Calculated properties

With PBEsol on HSE06 geometries, we obtain for a Zn atom occupying a Si lattice site in 4H-SiC (4H polytype, charge -1, spin 1/2, on the hexagonal site of Si, about Cs symmetry, nucleus: C with 4 Si at 1.88 to 1.89 Å, 2.94 Å from the atom with the most spin) (remark: a mean over unlike nuclei or directions) an isotropic ¹³C hyperfine coupling a of 6.58 MHz, an axial ¹³C hyperfine coupling b (A∥ = a + 2b) of 3.75 MHz and a net spin on the atom (in its Voronoi cell) of 0.035 electrons.